According to HSE06 hybrid DFT, an O-vacancy–F complex near the interface of Al-doped HfO2/SiO2 on Si(001) (0.5 Å into the amorphous SiO2 from interface 2, the first interface of SiO2 with HfO2) (remark: one site in one model; the passivant doesn't stay bonded at the defect; not checked against measurements) has a binding energy (positive if bound) relative to interstitial F 1.5 Å into the amorphous SiO2 (Fermi level at mid-gap of Si) of 1.06 eV and a binding energy (positive if bound) relative to interstitial F 1.5 Å into the amorphous SiO2 (Fermi level at the CBM of Si) of 1.06 eV.